DFT results

According to r2SCAN, CeNi5As3 in Cmcm has a calculated bandgap energy of 0.00 eV.